DFT results

NiMn2I6 (C2/m)
functional: r²SCAN+U+rVV10
nearest neighbours (Ni–I): 2.79 Å
nearest neighbours (Mn–I): 2.89 Å

Ca2NiPt3Ge4 (P-4m2)
functional: DFT (r2SCAN)
nearest neighbours (Ni–Ge): 2.46 Å
nearest neighbours (Pt–Ge): 2.46 Å
nearest neighbours (Ca–Pt): 3.24 Å

Cr5Si3B (P63/mcm)
functional: DFT (r2SCAN)
nearest neighbours (Cr–B): 2.09 Å
nearest neighbours (Cr–Cr): 2.36 Å
nearest neighbours (Cr–Si): 2.43 Å

LaYO3 (lanthanum yttrium oxide) (P21/m)
functional: DFT (r2SCAN)
nearest neighbours (Y–O): 2.15 Å
nearest neighbours (La–O): 2.38 Å

Zr3Au2Zn4 (C2/m)
functional: DFT (r2SCAN)
nearest neighbours (Zn–Zn): 2.54 Å
nearest neighbours (Au–Zn): 2.62 Å
nearest neighbours (Zr–Zn): 2.92 Å

Mg5ZrPd6 (Immm)
functional: DFT (r2SCAN)
nearest neighbours (Zr–Pd): 2.74 Å
nearest neighbours (Mg–Pd): 2.75 Å

La4Zn3Sn (R-3m)
functional: DFT (r2SCAN)
nearest neighbours (La–Zn): 3.12 Å
nearest neighbours (La–Sn): 3.33 Å

CaVO2(PO4) (P21/c)
functional: DFT (r2SCAN)
nearest neighbours (P–O): 1.51 Å
nearest neighbours (V–O): 1.63 Å
nearest neighbours (Ca–O): 2.31 Å